formula; case; theory; remark; adsorbate-induced VL shift vs. the surface before adsorption [eV]
silanol-terminated SiO2 (α-cristobalite, (101) face) with 4.9 single ≡Si–OH sites per nm²; adsorbed product of the step O-H* + Si2Cl6 → O-Si(SiCl3)Cl2* + HCl (SiCl3 = trichlorosilyl), adsorbed at a surface density of 0.61 × 10¹⁴ per cm²; r²SCAN on r²SCAN+rVV10 geometries; the product may have lower forms; -0.10